TaAl7 in Fm-3m, neutral vacancy on the aluminum sublattice (next to 12 Al), 64-atom simulation cell, Al-rich chemical potentials | optB88-vdW (remark: doubtful: it includes the strain energy of another functional's geometry) | E_form -0.51 eV
LaAl2Si2 in I4/mmm | r²SCAN | cell length a 4.145 Å | unit-cell edge length c 11.21 Å